DFT results

## single Ni atom adsorbed on a free-standing 2H-MoS2 monolayer at +4% biaxial strain
dielectric-dependent range-separated hybrid r²SCAN results
favored charge state with the Fermi energy at the gap centre: 0.00 e
stable charge state, max.: 1 e
most negative stable charge state: 0.00 e